Calculated properties

With r²SCAN, we obtain for ordered Mg₀.₅Zn₀.₅O (#123) an energy of mixing from ZnO and MgO in the Fm-3m structure of -3.278 meV/atom.